Calculated properties

1. Hg2SeTe (space group P3m1, no. 156), (11-20) surface plane, 11.2 Å thick film: DFT (PBEsol) average nearest-neighbour interatomic distance 2.659 angstrom, height difference between the highest and lowest nuclei in the film 9.580 angstrom, minimum nearest-neighbour distance 2.576 angstrom
2. BiSbSeTe2 (space group Pm, no. 6), sheet, 2 monolayers: PBE+D3(BJ) average nearest-neighbour interatomic distance 2.957 angstrom, thickness excluding van der Waals radii 17.34 angstrom, avg. interlayer spacing 9.941 angstrom
3. AgPbSn (space group Fmmm), (110) surface, 7.4 Å film: DFT (PBEsol) average nearest-neighbour interatomic distance 2.908 angstrom, height difference between the highest and lowest nuclei in the film 5.976 angstrom, minimum nearest-neighbour distance 2.841 angstrom
4. Ag2Li3 (space group P4/mmm, no. 123), (110) surface plane, 4.5 Å thick film: DFT (PBEsol) average nearest-neighbour interatomic distance 2.723 angstrom, height difference between the highest and lowest nuclei in the film 3.117 angstrom, minimum nearest-neighbour distance 2.639 angstrom
5. δ-CsI3Pb, (010) surface plane, 4.8 Å thick film: DFT (PBEsol) average nearest-neighbour interatomic distance 3.132 angstrom, height difference between the highest and lowest nuclei in the film 5.333 angstrom, minimum nearest-neighbour distance 2.939 angstrom
6. orthorhombic IrSi, (001) surface plane, 9.4 Å thick film: DFT (PBEsol) average nearest-neighbour interatomic distance 2.385 angstrom, height difference between the highest and lowest nuclei in the film 8.239 angstrom, minimum nearest-neighbour distance 2.374 angstrom
7. CeCu2Ge2 (space group I4/mmm, no. 139), (100) surface plane, 6.2 Å thick film: DFT (PBEsol) average nearest-neighbour interatomic distance 2.532 angstrom, height difference between the highest and lowest nuclei in the film 4.392 angstrom, minimum nearest-neighbour distance 2.374 angstrom
8. CoNi2Si6 (space group Immm, no. 71), (100) surface plane, 5.7 Å thick film: DFT (r2SCAN) average nearest-neighbour interatomic distance 2.287 angstrom, height difference between the highest and lowest nuclei in the film 3.827 angstrom, minimum nearest-neighbour distance 2.254 angstrom